transition-state theory on optB88-vdW//r²SCAN+rVV10 run on bare Ru(0001), reaction CoCp(CO)2 → CoCp(CO)2* (between the inhibitors; CoCp(CO)2 = dicarbonyl(cyclopentadienyl)cobalt) at a full inhibitor layer of bis(dimethylamino)dimethylsilane (bound by SiMe2(NMe2)2 → SiC6H17N2* + ½ H2; 1.9 per nm²), 1.57 nm² cell, gas at 10 Pa (remark: not checked against measurements; from a constrained structure, not a true saddle; the inhibitors move aside, over an unknown barrier; the top may be a constrained point on the way into the layer; with estimated vibrations) finished: log10 of the net turnover frequency in s⁻¹ at 150 °C, neglecting competing reactions = 1.4, log10 of the net turnover frequency in s⁻¹ at 250 °C, neglecting competing reactions = -0.7, log10 of the net turnover frequency in s⁻¹ at 350 °C, neglecting competing reactions = -2.9